crystal & space group & case & theory & remark & result \\
\hline
La2Ba9S12 & C2/m, no. 12 & (101) slab, terminated by 2 S, with Ba9La2S8 beneath & r2SCAN+rVV10 & - & outward displacement of the outermost S atoms relative to the slab centre -0.17 angstrom \\
BaCuSb & P63/mmc & (10-12) surface, ending in CuSb over 2 Ba & r2SCAN+rVV10 & - & surface energy per unit area 0.77 J/m² \\
FeCu2Ba2F12 & P-1, no. 2 & - & DFT-r2SCAN & - & closest Cu–F contact distance 1.86 angstrom; closest Fe–F contact distance 1.89 angstrom; closest Ba–F contact distance 2.70 angstrom \\
TiLa2O5 & Pnma, no. 62 & La vacancy defect, Wyck. 4c, x/a = 0.14, y/b = 0.25, z/c = 0.56 & r2SCAN with HSE06 band edges & further charges may be stable & (-/3-) charge transition level above the VBM 1.55 eV; (-/3-) charge transition level below the CBM 3.57 eV \\
Ti2Ba3O7 & Fmm2, no. 42 & O interstitial & r2SCAN with HSE06 band edges & - & luminescence band width at 300 K for capture of a hole by the defect with charge -2 0.53 eV \\
Ir2SnS5 & P2/m, no. 10 & - & r2SCAN+rVV10 & - & energy above the hull (EAH) 0.0 meV atom⁻¹; energy of cohesion 4.81 eV per atom; crystal density 7.11 g/cm3; formation energy per atom including spin-orbit coupling -0.550 eV per atom \\
rutile TiO2 & P42/mnm & interstitial H, in the growth that favours it most & r2SCAN with HSE06 band edges & further charges may be stable & formation energy ΔE_f with the Fermi level at the center of the bandgap -0.15 eV \\
BiLaOS2 & P4/nmm, no. 129 & O vacancy defect & DD-RSH-CAM & further charges may be stable; The perfect crystal gains by a distortion that a defect or a carrier set off in another calculation, so it is probably unstable at 0 K, and these numbers are for the undistorted form & (2+/+) charge transition level above the VBM 1.15 eV; (2+/+) charge transition level below the CBM 0.00 eV; (+/0) charge transition level above the VBM 1.15 eV; (+/0) charge transition level below the CBM 0.00 eV \\
TbCu4Au & F-43m & (110) surface, ending in half a plane of Cu over TbCu2Au & DFT-r2SCAN & - & outward displacement of the outermost Cu atoms relative to the slab centre -0.17 angstrom \\
Al9Co2Sr & P6/mmm, no. 191 & manganese dissolved at low concentration & DFT-r2SCAN & it replaces Co & heat of solution ΔH_sol at the solubility limit 0.55 eV; misfit volume ΔV 3.6 Å³ per solute atom; solute magnetic moment 1.4 μB \\
SnPO3F & P21/c & (010) surface, ending in OF over Sn & r2SCAN+rVV10 & - & surface energy per unit area 0.18 J/m² \\
nickel sulphate (NiSO4) & Cmcm, no. 63 & (112) slab, O-terminated, with O beneath & r2SCAN+U & - & surface energy per unit area 0.65 J/m² \\
ordered Hf0.5Zr0.5O2 & Pc, no. 7 & Si-F pair (Si(Hf)–F(O)), alloy in an ordered configuration & DFT-HSE06 & some electrons of F_O–Si_Hf(-3) may be the host's own; some electrons of F_O–Si_Hf(-5) may be the host's own; F_O–Si_Hf(-5) may not be converged & (3-/5-) charge transition level above the VBM 5.50 eV; (3-/5-) charge transition level below the CBM 0.08 eV \\
ilmenite-type magnesium metagermanate & - & (01-12) slab, O-terminated, with O and Mg beneath, from the bulk band edges & DFT-r2SCAN & - & E_vac − E_VBM 7.28 eV \\
VTl3Se4 & I-43m, no. 217 & Br-on-Se substitution, at the chemical potential limit most favorable to the defect & r2SCAN+rVV10 with HSE06 band edges & - & formation energy ΔE_f with the Fermi level at the center of the bandgap 0.64 eV \\
stannite-type CdCu2GeTe4 & - & N-on-Te substitution & DFT-HSE06 & - & (0/-) charge transition level above the VBM 0.04 eV; (0/-) charge transition level below the CBM 0.65 eV \\
calcium wolframate (CaWO4) & I4_1/a, no. 88 & interstitial H atom & r2SCAN with HSE06 band edges & further charges may be stable & zero-phonon transition energy for hole capture by the q = -1 defect 4.11 eV; Franck–Condon relaxation energy on hole trapping by the -1 charge state 2.57 eV; emission peak energy for radiative hole capture in charge state -1 1.54 eV; luminescence band width at 300 K for capture of a hole by the defect with charge -1 0.95 eV \\
AgZnInTe3 & Cm & - & r2SCAN+rVV10 & - & mean atomic volume 31.6 Å³/atom \\
ordered CaSe0.8S0.2 & Immm, no. 71 & (001) slab, terminated by a half layer of CaSe, with CaSe, CaSe and CaS beneath and, on the other side, terminated by a half layer of CaSe, with CaSe and CaS beneath & r2SCAN+rVV10 & - & average surface energy of the two slab faces 0.84 J/m²; isotropic part of the mean tensile surface stress 0.6 N/m \\
α-aluminium oxide & R-3c, no. 167 & Ga-on-Al substitution & DFT-HSE06 & - & total spin moment for q = +1 1 μB; total spin moment for q = 0 0 μB \\
1T-titanium(IV) selenide & P-3m1, no. 164 & sulfur dissolved at low concentration & r2SCAN+rVV10 & it replaces Se & heat of solution ΔH_sol at the solubility limit 0.02 eV; misfit volume ΔV -2.9 Å³ per solute atom \\
MnSr2Te2F2 & P-4m2, no. 115 & (201) slab, Sr-terminated, with a half layer of F and Te beneath, from the bulk band edges & DFT-r2SCAN & - & E_vac − E_VBM 2.87 eV \\
hexagonal lanthanum(III) oxide & - & oxygen–lanthanum divacancy (Vac(O)–Vac(La)) & PBE0 & v_La–v_O(-5) may not be converged & metastable (4-/5-) charge transition level above the VBM 5.69 eV \\
CaTaRh2 & P4/mmm & (001) surface, ending in half a plane of Ca over Rh & DFT-r2SCAN & - & electron work function 2.07 eV \\